MnGaNbO6 in P42nm, at 600 K
functional: r²SCAN+U
phonon thermal conductivity in the a direction inside one 100 nm grain: 3.7 W/m-K
κL along b in a single 100 nm grain: 3.7 W/m-K
intragranular κ_lat along the c axis (grain size 100 nm): 3.8 W/m-K

BaCo2Sn2O7 in No. 12
functional: r²SCAN+U
√⟨u_a²⟩ of Sn at 298 K: 0.057 Å
Sn rms displacement from equilibrium along b, ⟨u_b²⟩^(1/2), at 298 K: 0.057 Å
rms vibrational amplitude of tin in the c direction at 298 K: 0.052 Å
√⟨u_a²⟩ of O at 298 K: 0.084 Å
O rms displacement from equilibrium along b, ⟨u_b²⟩^(1/2), at 298 K: 0.083 Å
rms vibrational amplitude of oxygen in the c direction at 298 K: 0.085 Å

LiNbO3-type ZnSnO3 in No. 161, O 1s photoelectron line
functional: HSE06
binding energy with respect to the top of the valence band: 526.72 eV

BaCuScSe3 in Cmcm
functional: HSE06 + spin-orbit coupling
ratio of a-axis electrical conductivity to relaxation time at 900 K without doping: 0.0015 ×10¹⁸ per Ω m s
b-axis electrical conductivity per relaxation time σ/τ of the undoped material at 900 K: 0.00051 ×10¹⁸ per Ω m s
intrinsic electrical conductivity in the c direction divided by the relaxation time at 900 K: 0.00069 ×10¹⁸ per Ω m s

In7AlAs8 in No. 216
functional: r²SCAN+rVV10 and r²SCAN
mean longitudinal optical phonon energy: 30 meV

HfGe2F8 in No. 12
functional: r²SCAN+rVV10
remark: has imaginary modes
largest imaginary phonon frequency: -52 cm⁻¹
highest lattice vibrational frequency: 620 cm⁻¹
maximum ωLO(Γ): 619 cm⁻¹

UB2O6 in No. 15
functional: r²SCAN+rVV10
rms vibrational amplitude of uranium along a single axis at T = 0 K: 0.029 Å
rms vibrational amplitude of boron along a single axis at T = 0 K: 0.056 Å
rms vibrational amplitude of oxygen along a single axis at T = 0 K: 0.063 Å

Ca3Se2S in No. 71
functional: r²SCAN+rVV10
mean onsite force constant of the calcium atoms: 85 N/m
mean onsite force constant of the selenium atoms: 94 N/m
mean onsite force constant of the sulfur atoms: 84 N/m